With HSE, we obtain for the V_Ba^{0} defect in Ba2O9SrTi3 (space group Pmm2) (supercell size: 30 atoms) a calculated widest gap near the Fermi level of 2.365 eV, a calculated gap between filled and empty levels of 0.243 eV and a largest spin moment on one atom of 0.417 μB.
Calculations on LaSi2TaO8 (space group I-4m2) with GGA-PBEsol yield an energy of formation of -2.95 eV per atom.
With GGA-PBE, we obtain for the W_i^{0} defect in MoSTe3W (space group P3m1) (24-atom supercell, elemental reference states) (remark: doubtful: it includes the strain energy of another functional's geometry) a defect formation energy of 4.67 eV.
Calculations on the (11-20) surface of InGaP2 (space group P3m1) (4.0 Å film) with r2SCAN+D3(BJ) yield a calculated band gap of 2.15 eV. Measurements on bulk Ga0.5In0.5P (alloy, F-43m) find a band gap of 1.9 eV (298 K, direct, disordered, lattice-matched to GaAs, spectroscopic ellipsometry).
Calculations on MgO2Zn (space group Pmc21) with LDA (remark: doubtful: it includes the strain energy of another functional's geometry) yield an energy of formation of -2.35 eV per atom.
Calculations on Mg(0001) surface (space group R-3m) (5.2-Å-thick slab) with LDA (remark: doubtful) yield a density of states within about 0.2 eV of the Fermi level of 0.568 states/eV per atom.
With LDA, we obtain for a sheet of NaTiWO4 (space group P3m1) (1 layer) (remark: doubtful: it includes the strain energy of another functional's geometry) an energy of formation of -2.46 eV per atom.
With r²SCAN, we obtain for NbO4Ti (space group Cmmm) a density of states within about 0.2 eV of the Fermi level of 0.550 states/eV per atom.
Calculations on CrWMoO9 (space group P2/m) with GGA-PBEsol yield a density of 4.634 g/cm³, a mean distance to the nearest neighbour of 1.846 Å, a lattice constant a of 7.174 Å, a lattice constant b of 3.753 Å, a lattice constant c of 7.191 Å and a β of the conventional cell of 118.3 °.
With GGA-PBEsol, we obtain for the C_O defect (next to 1 Li and 2 Os) in AgLiO6Os2 (space group R32) (on 1 of 24 sublattice sites) a substitution energy of 3.48 eV.
Calculations on Al2GeSiY2(010) surface (space group Amm2) (8.0-Å-thick slab) with SevenNet-0 (machine-learned potential) yield a surface energy of 1.05 J/m².
With WC, we obtain for marcasite FeTe2(010) surface (18.5-Å-thick slab) (remark: doubtful) a density of states within about 0.2 eV of the Fermi level of 0.556 states/eV per atom.
With GGA-PBE, we obtain for a neutral Mo vacancy (site 2 of 3) in Mo3ReS6Se2 (space group Cm) (24-atom cell) a density of states within about 0.4 eV of the Fermi level of 0.403 states/eV per atom.
Calculations on NiAs-type CrSb(11-20) surface (4.0-Å-thick slab) with LDA yield a net moment of 1.50 μB per atom.
Calculations on Hf5N6Zr (space group C2/m) with GGA-PBE yield an energy of formation of -1.76 eV per atom.
With optB88-vdW, we obtain for FeNi(11-20) surface (space group P-6m2) (8.6-Å-thick slab) a largest spin moment on one atom of 3.001 μB.
Calculations on O4SbTa (space group Pnna) with GGA-PBE (remark: doubtful) yield a hole mass (harmonic mean over directions) of 2.487 m_e.
With r2SCAN+D3(BJ)-ATM, we obtain for the (100) surface of InGa2As3 (space group Imm2) (6.1 Å film) an electron affinity of 4.58 eV.
With r²SCAN, we obtain for HfSe4Zr(010) surface (space group P21/m) (7.9-Å-thick slab) a mean distance to the nearest neighbour of 2.552 Å, a distance between the film's outermost nuclei of 7.071 Å and a shortest distance between two atoms of 2.479 Å.
Calculations on Al substituting for Si in LaPd2Si2 (space group I4/mmm) (under +1.5% of biaxial strain in the (001) plane, 10% Al) with optB88-vdW yield a density of states within about 0.4 eV of the Fermi level of 0.540 states/eV per atom.
With GGA-PBE, we obtain for wurtzite TeZn(11-20) surface (8.7-Å-thick slab) a mean distance to the nearest neighbour of 2.620 Å, a distance between the film's outermost nuclei of 6.910 Å and a shortest distance between two atoms of 2.598 Å.
With GGA-PBEsol, we obtain for BeS3Zn2(11-20) surface (space group P3m1) (5.5-Å-thick slab) an electron affinity of 3.90 eV.
With PET-MAD-S 1.6 (machine-learned potential), we obtain for a two-dimensional crystal of S2Sn a mean in-plane Young's modulus of the sheet of 67.94 N/m.
Calculations on the Bi_Nb defect in MoNbS4 (space group Pmma) (on 1 of 4 sublattice sites) with PBE+D3(BJ) yield a density of states within about 0.4 eV of the Fermi level of 0.408 states/eV per atom.